Task: estimate the harmonic transition-state theory on RPBE//rev-vdW-DF2 result for *SiI3N(C(CH3)(NCH3))(CH3) → *Me-amd + *SiI3 on CoSi2(111) (Si-term.) (Me-amd: N,N'-dimethylacetamidinate) (remark: only an estimate, as no saddle converged).
Answer: log10 of the site-normalized backward rate constant in s⁻¹ at unit coverages, 300 °C -7.2 and log10 of the reaction probability per gas-surface collision at 300 °C -23.5

Task: estimate the r2SCAN with a full core hole result for an O atom (neighbours Ga at 1.85 Å (which has 4 O), Ga at 1.86 Å (4 O), In at 2.20 Å (6 O)) in amorphous 5:1:3 indium-gallium-zinc oxide (quenched, defect-free, sample ID 2, 1 eV broadening applied, energy calibrant: measured ZnO peak) (remark: such values missed their lab check; a learned potential made the glass).
Answer: X-ray absorption onset E_onset at the O K edge (0.25 Mb criterion) 532.30 eV, E_centroid (O K-edge XAS, 528–548 eV) 538.49 eV, O K-edge XAS peak position (1st of 2 peaks) 537.3 eV and hν at the 2nd of 2 O K-edge absorption maxima 546.4 eV

Task: estimate the DFT (PBEsol) result for amorphous Mo54Si36O10 (melt-quenched) (remark: a learned potential made the glass).
Answer: typical distance from each O atom to its closest O neighbor 2.48 Å, typical interatomic distance from oxygen to the closest silicon 1.81 Å, typical interatomic distance from oxygen to the closest molybdenum 2.04 Å, typical distance from each Si atom to its closest Si neighbor 2.53 Å, typical interatomic distance from silicon to the closest molybdenum 2.47 Å and typical distance from each Mo atom to its closest Mo neighbor 2.62 Å

Task: estimate the ωB97M-V//ωB97X-D3(BJ) result for formation of the Cl⁺ fragment ion from gaseous RuCl3(OH)⁺ by neutral loss of RuCl2(OH) (remark: not checked against measurements; a ground state's spin is unsure).
Answer: ΔE of dissociation at 0 K 5.84 eV

Q: What does HSE06 hybrid DFT give for a pair made of O at an interstitial site and a Si-on-N antisite (O_i–Si_N) in beta-Si3N4 in P63/m, #176 (charge 0, spin 1/2, on the N site with 3 Si at a mean 1.74 Å, about C1 symmetry, nucleus: O with 2 Si at 1.63 to 1.65 Å, part of the defect, 2.8 Å from the atom with the most spin) (remark: this charge is never the stable one)?
A: The l = 1 component of the spin population in the atom's PAW sphere is 0.027 electrons.

Q: What does HISS + transition-state theory with a kT/h prefactor give for V_O near the a-Al2O3/a-InGa3Zn2O8 interface (1.1 Å into the amorphous InGa3Zn2O8 from interface 1, total charge +2, reaction: H in the O vacancy + H on a nearby anion → the vacancy + H2) (remark: one path at one site in one model; not checked against measurements)?
A: The log10(k_reverse [s⁻¹]) at 125 °C, incl. ZPE is 4.4 and the log10(k_reverse [s⁻¹]) at 400 °C, incl. ZPE is 8.1.

Q: What does r2SCAN+rVV10//PBE0-D3(BJ) give for the gas-phase reaction SiI2(CH3)2 → SiI2CH2 + CH4 (remark: the same calculation in ωB97M-V missed its lab check on main-group barriers)?
A: The activation enthalpy at 298 K (one step) is 363.6 kJ/mol.

Task: estimate the rev-vdW-DF2 result for an ordered monolayer of the thiol C11H22S (R-SH → RS* + ½ H2, R = undec-10-enyl) on clean molybdenum (110) surface (Γ = 3.58 molecules nm⁻², 1/cell) (remark: this kind of calculation missed its lab check).
Answer: z_max(molecules) − z_max(uncoated surface), excluding H atoms 11.3 Å

Q: What does r2SCAN+rVV10 give for MoCl5/Si(100)-(2×1) with NH2 and H on opposite ends of each dimer and every NH2 on the same side of the row (associative (non-dissociative) adsorption at 0.85 nm⁻²) (remark: not checked against measurements; partly dissociated, with a bond stretched by over 18%; a bond of the surface opens)?
A: The binding energy to the surface (negative if bound) is -1.80 eV.

Task: estimate the HSE06 hybrid DFT result for a silicon divacancy (Vac_Si–Vac_Si) in 4H-SiC (both defects at cubic (k) sites of the Si sublattice, net magnetic moment 2 μB when the charge is 0 and 3 μB when it is -1) (remark: the same atoms are lower as another defect; the spin is unsure; may be a broken-symmetry spin state).
Answer: generalized coordinate change ΔQ, charge states 0/-1 0.87 amu^½ Å and maximum atomic displacement between charge states 0 and -1 0.10 Å

Task: estimate the ωB97M-V//r2SCAN+rVV10 result for AlI3 on hydroxylated α-cristobalite SiO2(101) with 4.9 Q3 silanols per nm² (associative (non-dissociative) adsorption at 0.61 nm⁻²) (remark: the same calculation in r2SCAN+rVV10 missed its lab check; counts from the monomer, though the vapour can be largely dimers).
Answer: binding energy to the surface (negative if bound) -1.73 eV

Q: What does PBEsol ΔSCF on r2SCAN+rVV10 geometries give for a surface Ru atom (bonded to H and 9 Ru; 1.2 Å below the adsorbate-free surface's top heavy atom) beside intact adsorbed SiHMe3 on Ru(0001), with a quarter layer of O in hcp hollows (2×2) (coverage 0.99 per nm²) (remark: its lab check passed, but had no case like this; at best metastable, as a reacted form is lower)?
A: The Ru 3d5/2 core-electron binding energy (CEBE) from E_F on a scale anchored to one measured line is 279.67 eV and the Ru 3d5/2 chemical shift referenced to the substrate's own Ru 3d5/2 line is -0.33 eV.